DFT results

the gas-phase ion-pair formation e⁻ + Zn(SH)2 → Zn(SH)⁺ + SH⁻ + e⁻ by r2SCAN-D4//ωB97X-D3(BJ) (remark: not checked against measurements) -> thermochemical threshold energy at 0 K 9.65 eV
bixbyite In2O3 (Ia-3), N on O's site, charge +3, spin 1, about C1 symmetry, nucleus: N with 1 O at 1.26 Å and 1 In at 2.32 Å, part of the defect and with the most spin by r2SCAN on HSE06 geometries (remark: in a test radical the isotropic part was over 25% off the all-electron value) -> isotropic ¹⁴N hyperfine coupling a 35.9 MHz, axial ¹⁴N hyperfine coupling b (A∥ = a + 2b) -17.3 MHz
the gas-phase reaction Ru(EtCp)(dmpd) + H2O → Ru(EtCp)(OH) + Hdmpd, dmpd: 2,4-dimethylpentadienyl by transition-state theory on PBE0-D3(BJ) (remark: not checked against measurements; the saddle lies below the separated products; the barrier from the reactants' complex may be much higher) -> log10 of the rate per molecule in s⁻¹ under 100 Pa of the co-reactant (200 °C) -10.1, log10 of the rate per molecule in s⁻¹ under 100 Pa of the co-reactant (300 °C) -6.5, log10 of the rate per molecule in s⁻¹ under 100 Pa of the co-reactant (400 °C) -4.5
amorphous InGaZnO4, Ga atom (bonded to 4 O; 3.87 Å from the defect) at an O vacancy (charge +2; the missing O was bonded to 2 Ga and 1 Zn; nearest metals Ga at 2.3 Å, Zn at 2.4 Å, Ga at 2.4 Å, Ga at 3.1 Å and In at 3.5 Å) by HSE06 on r2SCAN geometries (remark: such values missed their lab check; a learned potential made the glass) -> quadrupole coupling C_Q of ⁷¹Ga -11.8 MHz
Pt (Fm-3m), free-standing 1.48 nm diameter [100] nanowire, 45 atoms per repeat by r2SCAN on rescaled PBEsol geometries (remark: this method missed its lab check on elements' work functions) -> work function 5.27 eV
monoclinic hafnia, O vacancy adjacent to F at the O position, at O sites with 3 Hf neighbors (average 2.08 Å) and 3 Hf neighbors (average 2.08 Å), spin moment 0 μB in the +3 charge state and 1 μB in the +2 charge state by HSE06 (remark: the pair isn't bound at some charges) -> transition level above valence band (+3/+2) 3.50 eV, transition level below conduction band (+3/+2) 2.22 eV
O-deficient site (V_O) with 2 H added, close to the a-HfO2/a-In3GaZn2O8 interface, a-In3GaZn2O8 side of interface 1, d = 2.9 Å by r2SCAN (remark: one site in one model; shallow levels aren't counted; the passivant doesn't stay bonded at the defect; includes a wider rearrangement of the stack) -> stable charge with the Fermi level at the VBM of amorphous In3GaZn2O8 4 e, stable charge with the Fermi level at the CBM of amorphous In3GaZn2O8 2 e
methylated a-SiO2 (SiOCH model) with 2.8 Si-CH3 and 1.4 OH per nm², reaction O-H* + HfCp(OMe)3 → O-Hf(OMe)3* + CpH (HfCp(OMe)3 = (cyclopentadienyl)trimethoxohafnium), 1.45 nm² of surface per supercell by HSE06-D3(BJ)//r2SCAN+rVV10 (remark: r2SCAN+rVV10 missed its lab check on barriers; one patch of a glass that a learned potential made; the slab may have a lower form) -> activation barrier (from the adsorbed state) 1.07 eV, transition-state energy (relative to the separated reactants) -0.07 eV
NiAl(110) with 4.3 Cl per square nanometre adsorbed on its terrace, etch step *NiCl + *Cl → NiCl2(g) (the Ni is an adatom, and takes Cl from the terrace), periodic surface cell, 0.92 nm² in area by transition-state theory on rev-vdW-DF2//r2SCAN+rVV10 (remark: not checked against measurements; its electronic state is in doubt; the products lie above the transition state) -> log10 of the rate constant of crossing the barrier in s⁻¹ (from the start of the path, 25 °C) 7.4, log10 of the rate constant of crossing the barrier in s⁻¹ (from the start of the path, 250 °C) 9.4, log10 of the rate constant of crossing the barrier in s⁻¹ (from the start of the path, 600 °C) 10.5
wurtzite AlN with 8.33% La on the cation sublattice, (0001) film, -2% biaxial strain, one Al44La4N48 SQS, single-domain by LDA (remark: the same calculation in r2SCAN+rVV10 missed its lab check) -> piezoelectric constant d33,f of a clamped film (along its normal) 3.58 pm/V
bcc Mo(110) / about 7 Å of melt-quenched MoO2 / bcc W(110) junction, the lowest in energy of 3 small samples, listed from the bottom up, strained by up to 0.3%, close-packed rows parallel by LDA + Landauer transport (remark: the same calculation in r2SCAN missed its lab check on sharp joins of pure metals; a learned potential made the glass; the film has reacted with the leads; its magnetic state is unsure) -> specific resistance of one spin channel alone (spin up) 11.4 fΩ m², specific resistance of one spin channel alone (spin down) 11.5 fΩ m²
nickel disilicide (NiSi2) (Fm-3m, cubic), self-supporting film (orientation (111), thickness 0.62 nm), 6 atomic layers thick, terminated on each side by Si 0.78 Å above the next Ni plane before relaxation, ordered top-side Cl adsorption at 8×10¹⁴ atoms/cm² by PBEsol on rescaled r2SCAN geometries (remark: this method missed its lab check on elements' work functions) -> work function (mean of the top and bottom faces) 5.50 eV